Computed values

Li2SnF6 [P-31m] by SevenNet-0 (machine-learned potential) -> formation energy per atom -2.72 eV/atom
IrNi7 [Fm-3m] by PBEsol -> stiffness matrix element C44 154.5 GPa, largest local spin magnetic moment μ_spin 0.808 Bohr magnetons, Poisson's ratio νH in the Hill approximation 0.298, speed of sound (longitudinal, polycrystalline) 5.879 km s⁻¹, polycrystalline transverse sound velocity 3.151 km s⁻¹, Debye temperature derived from elastic moduli 471.9 K
K4CdAs2 [R-3m], with the lattice vectors of K4CdP2 by HSE06 -> calculated bandgap 1.38 eV
Ti4GaSiC2 [P-6m2] by HISS -> DOS within ~0.2 eV of EF 0.268 states/eV per atom
ordered AlAs0.5Sb0.5 [P3m1] by GW (G0W0@PBE) -> calculated min. direct gap 1.089 eV
ZnSiSb2 [I-42d] by GLLB-SC (remark: doubtful) -> electron band mass 0.15 m_e
PdAuO2 [R-3m], with the lattice vectors of PdGaO2 by LDA -> DOS within ~0.2 eV of EF 0.724 states/eV per atom, average band velocity magnitude at EF 3.799 10⁵ m/s
W3Mo6MnCr2 [Imm2] by r²SCAN+rVV10 -> DOS within ~0.4 eV of EF 0.635 states/eV per atom, WMo2Cr–WMo2Mn mixing energy (F-43m endmembers as reference) -6.211 meV/atom